Calculated properties

Within PET-MAD, on structures that it relaxed and DFT didn't, a (210)-oriented orthorhombic ThRuIn surface (space group Pnma) (remark: on (210), nearest to Ru and Th) is found to have a CH<sub>4</sub> dissociation final-state energy E<sub>FS</sub> (adjacent fragments, ML potential energies and geometries) of -0.23 eV.